Simulation summary

## VTe2 (vanadium(IV) telluride), nanosheet, in-plane uniaxial ε = +0.75%, ⊥ shortest lattice translation
LDA results
net magnetization: 0.2 Bohr magnetons per atom

## CrNbCSi (R3m), -2.4% biaxial strain in the (0001) plane, other dimensions held
r²SCAN results
net magnetization: 0.5 Bohr magnetons per atom

## tetragonal NiFe7N2 (#123)
RPBE results
net magnetization: 1.8 Bohr magnetons per atom

## tetragonal FeCo2 (#139)
PW91 results
net magnetization: 1.9 Bohr magnetons per atom